First-principles data

crystal, space group, theory, mean atomic volume [Å3/atom]
KZn2AlS4, I-42m, r2SCAN, 22.1
NaAgF6, R-3, PBEsol, 14.6